DFT results

| crystal | space group | case | functional | magnetic moment of Mn in the lowest-energy state [μB] |
|---|---|---|---|---|
| Ti₂AlN | No. 194 | interstitial manganese diffusion | RPBE on r2SCAN geometries | 1.96 |